According to hybrid DFT (HSE06), Mn3Pt (space group P4mm) (remark: not the ground state) has a heat of formation of -0.47 eV per atom. According to PBEsol+D3(BJ), CsLiTe (space group P-6m2) has a heat of formation of -1.12 eV per atom. According to PET-OMat-S (machine-learned potential), cubic Sr$_{8}$IrRu$_{3}$ (space group Pm$\bar{3}$m, #221) has a heat of formation of 0.39 eV per atom. According to DFT (LDA), orthorhombic ordered Ta$_{0.5}$Nb$_{0.5}$As (space group Imm2, #44) has a heat of formation of -0.70 eV per atom. At the LAK level, Ti4Pt4SnSi3 (space group P-43m) (remark: doubtful: it includes the strain energy of another functional's geometry) shows a heat of formation of -0.95 eV per atom. At the hybrid DFT (HSE06) level, TaW2B6 (space group R-3m) shows a heat of formation of -0.29 eV per atom. At the SevenNet-l3i5 (machine-learned potential) level, Mg2PtO4 (space group Cmmm) shows a heat of formation of -1.79 eV per atom. At the SevenNet-0 (machine-learned potential) level, trigonal MgLaPt$_{2}$Zn$_{2}$ (space group P$\bar{3}$m1, #164) shows a heat of formation of -0.78 eV per atom.